Calculated properties

Task: estimate the r2SCAN+rVV10 result for V7Se12 in C2/m, #12.
Answer: states at the Fermi level per eV per atom of its element (V 3d) 0.61 and states at the Fermi level per eV per atom of its element (Se 4p) 0.091

Q: What does r2SCAN give for AgPF6 in R-3?
A: The calculated least direct gap is 4.03 eV.